Computed values

Cd2BeTe3 in Cmc21 by DFT-HSE06 -> theoretical minimum vertical gap between the valence and conduction bands 2.26 eV, ρ 5.64 g/cm3, energy above the convex hull of competing phases 22 meV atom⁻¹
SbSe$_3$ in P2$_1$/m by r2SCAN+rVV10 -> theoretical minimum vertical gap between the valence and conduction bands 0.65 eV
lanthanum aluminum oxide (LaAlO$_3$) in C2/c by r2SCANh -> theoretical minimum vertical gap between the valence and conduction bands 6.14 eV, ρ 4.95 g/cm3, energy above the convex hull of competing phases 145 meV atom⁻¹; vs observed: LaAlO3 (perovskite, R-3c): band gap 5.6 eV, density 6.532 g/cm³ (from unit-cell volume)
NiMnAl2O6 in R3 by DFT-HSE06 -> theoretical minimum vertical gap between the valence and conduction bands 3.44 eV, ρ 4.92 g/cm3, energy above the convex hull of competing phases 54 meV atom⁻¹
ScSiCN in P6$_3$mc by DFT-HSE06 -> theoretical minimum vertical gap between the valence and conduction bands 3.43 eV
LiLa$_4$MoTc$_2$O$_{12}$ in P-1 by DFT-HSE06 -> theoretical minimum vertical gap between the valence and conduction bands 2.05 eV, ρ 6.87 g/cm3, energy above the convex hull of competing phases 13 meV atom⁻¹
barium magnesium telluride (Ba$_3$MgTe$_4$) in P-42$_1$c by DFT-r2SCAN -> theoretical minimum vertical gap between the valence and conduction bands 1.90 eV
CdMnGeO$_4$ in Pnma by r2SCAN+U+rVV10 -> theoretical minimum vertical gap between the valence and conduction bands 0.81 eV